{"compound": "wurtzite AlN", "space_group": "P63mc", "system": "Li on Al's site, charge +1, spin 3/2, about C3v symmetry, nucleus: N with 3 Al at 1.87 Å and 1 Li at 2.01 Å, 3.28 Å from the atom with the most spin", "method": "DD-PBE0 on HSE06 geometries", "isotropic ¹⁴N hyperfine coupling a [MHz]": 4.96, "axial ¹⁴N hyperfine coupling b (A∥ = a + 2b) [MHz]": 3.26, "quadrupole coupling eQVzz/h of ¹⁴N [MHz]": 1.26, "net spin on the atom (in its Voronoi cell) [electrons]": 0.239}